First-principles data

Q: What does PBE+D3(BJ) give for rhombohedral Mg3ZnSe4 [R-3m]?
A: The m_e* is 0.26 mₑ.

Q: What does DFT-PBEsol give for a (001) slab of orthorhombic MgPb [Pmma] (16.0 Å thick)?
A: The average nearest-neighbor distance is 3.167 Å, the film thickness (nucleus to nucleus) is 13.32 Å and the minimum interatomic distance is 3.151 Å.

Q: What does DFT-PBEsol give for hexagonal Mg4AsBr5 [P-62m]?
A: The m_e* is 0.24 mₑ.

Q: What does PBEsol+D3(BJ) give for monoclinic Na2Be2O3 [P21/c]?
A: The computed min. direct gap is 4.391 eV.

Q: What does optB88-vdW give for the (010) surface of NiAl3 [Pnma] (3.7 Å film) (remark: doubtful: it includes the strain energy of another functional's geometry)?
A: The surface formation energy is 1.7 J m⁻².

Q: What does DFT-r2SCAN give for monoclinic Sn2Si3Ge11 [Pm]?
A: The formation energy is 0.1 eV atom⁻¹.

Task: estimate the vdW-DF-cx result for the V_Si⁰ defect in pyrite-type SiP2 [Pa-3] (24-atom host supercell, P-rich regime) (remark: doubtful: it includes the strain energy of another functional's geometry).
Answer: E_form 2.5 eV

Task: estimate the DFT-PBEsol result for a (010) slab of monoclinic Ga3As2Sb [Cc] (7.1 Å thick).
Answer: surface formation energy 0.5 J m⁻²

Task: estimate the DFT-PBE result for a (001) slab of tetragonal Ti2NbN3 [I4/mmm] (6.4 Å thick).
Answer: WF 3.0 eV

Q: What does DFT-PBE give for a (110) slab of tetragonal LiTiO2 [P4/mmm] (8.4 Å thick)?
A: The average nearest-neighbor distance is 1.993 Å, the film thickness (nucleus to nucleus) is 6.508 Å and the minimum interatomic distance is 1.989 Å.

Q: What does DFT-PBEsol give for a (100) slab of orthorhombic Mn2FeGe [Ama2] (8.2 Å thick)?
A: The surface formation energy is 2.2 J m⁻².

Q: What does PET-MAD-S 1.6 (machine-learned potential) give for orthorhombic PdAsBr [P212121]?
A: The formation energy is -0.3 eV atom⁻¹.

Q: What does SevenNet-0 (machine-learned potential) give for a neutral O vacancy (site 2 of 2) in HfZrGe2O8 [C2] (24-atom cell, from the pure elements)?
A: The E_form is 4.0 eV.

Q: What does DFT-PBEsol give for the (110) surface of TiSnS4 [Imma] (5.0 Å film)?
A: The surface formation energy is 0.4 J m⁻².

Q: What does DFT-HSE06 give for a neutral O vacancy in Cu2O [Pn-3m] (24-atom cell)?
A: The computed widest DOS gap near the Fermi level E_F is 2.244 eV and the computed E_LUMO − E_HOMO is 2.244 eV.
When undoped Cu2O (Pn-3m) is measured, the band gap is 2.16 eV.

Task: estimate the MACE-MPA-0 (machine-learned potential) result for monoclinic YScAl4N6 [Cm].
Answer: Hill shear modulus 104.3 GPa, Hill-averaged Young's modulus 265.0 GPa, maximum phonon frequency at Γ (simulation cell) 723.2 cm⁻¹, mixing enthalpy with respect to C2/m YSc5N6 and C2/m YAl5N6 71.29 meV/atom, ν_VRH 0.270 and longitudinal sound velocity v_l (polycrystalline) 8.662 km s⁻¹